DFT-r2SCAN run on PtGeSe (P21/c) finished: nearest neighbours (Pt–Ge) = 2.45 Å, nearest neighbours (Ge–Se) = 2.48 Å
r²SCAN+rVV10 run on CsNaTcCl6 (P-31c) finished: nearest neighbours (Tc–Cl) = 2.37 Å, nearest neighbours (Na–Cl) = 2.75 Å, nearest neighbours (Cs–Cl) = 3.42 Å
r²SCAN+U+rVV10 run on CuMn5Br12 (C2/m) finished: nearest neighbours (Cu–Br) = 2.45 Å, nearest neighbours (Mn–Br) = 2.65 Å
DFT-r2SCAN run on MgZn3Al2 (C2/c) finished: nearest neighbours (Zn–Al) = 2.75 Å, nearest neighbours (Mg–Al) = 2.82 Å